| formula | system | theory | remark | result |
|---|---|---|---|---|
| alpha-quartz SiO2 | pair made of F in an interstitial position and F in an interstitial position, charge -1, spin 1/2, about C1 symmetry, nucleus: O with 2 Si at 1.66 to 1.85 Å, with the most spin | HSE06 hybrid DFT | this charge is never the stable one; HSE06, which gave the structure, may spread the hole too far; the sign means little, as η is near 1 | ¹⁷O NQCC -8.35 MHz; nuclear quadrupole coupling asymmetry η 0.92 |
| monoclinic HfO2 | substitutional B impurity at the Hf site, charge +1, spin 1, about C1 symmetry, nucleus: O with 3 Hf at 2.07 to 2.12 Å, 2.85 Å from the atom with the most spin | r²SCAN on HSE06 geometries | a lower, rearranged state exists | ¹⁷O NQCC 0.74 MHz; local spin population from Voronoi analysis 0.075 electrons |